defect chalcopyrite CdGa<sub>2</sub>S<sub>4</sub> (I-4), +1.5% uniaxial deformation along [100]
functional: DFT (PBEsol)
theoretical bandgap energy: 2.07 eV
experimental value: unstrained CdGa2S4 (I-4): band gap 3.44 eV (298 K, direct; nature of gap disputed, absorption)

tetragonal Ga<sub>2</sub>NAs (P-4m2), in the Ga<sub>2</sub>NP lattice
functional: DFT-LDA
theoretical bandgap energy: 0.00 eV

orthorhombic Ir<sub>3</sub>AlPb<sub>2</sub>I<sub>2</sub> (Imm2)
functional: rev-vdW-DF2
theoretical bandgap energy: 0.00 eV

rhombohedral Hf<sub>2</sub>CN (R-3m), biaxial ε<sub>∥</sub> = +2%, (11-20) plane
functional: DFT (PBE)
theoretical bandgap energy: 0.00 eV

trigonal Ga<sub>6</sub>PAs<sub>5</sub> (P3m1)
functional: HSE06@PBE
theoretical bandgap energy: 1.67 eV

alpha-quartz GeO<sub>2</sub>
functional: HSEsol
theoretical bandgap energy: 5.02 eV
experimental value: band gap 6.6 eV (hexagonal, quartz type)

ferroelectric LiNbO3 (R3c), -2% uniaxial strain along [11-20]
functional: PBE0@PBE
theoretical bandgap energy: 6.10 eV
experimental value: unstrained LiNbO3 (R3c): band gap 3.9 eV

orthorhombic Ba<sub>4</sub>HfZrTi<sub>2</sub>O<sub>12</sub> (Amm2)
functional: DFT (PBEsol)
theoretical bandgap energy: 2.30 eV